DFT results

Formula & Functional & Result \\
\hline
Nb substituting for W in an isolated 2H-WSe2 monolayer biaxially stretched by 4% & HSE06 hybrid DFT & thermodynamically stable charge state with the Fermi level at mid-gap -1 e; most positive thermodynamically stable charge 0.00 e; most negative stable charge state -1 e \\
free-standing 2H-WS2 monolayer containing W_S next to V_S in the opposite S sublayer & r²SCAN+rVV10 & thermodynamically stable charge state with the Fermi level at mid-gap 0.00 e \\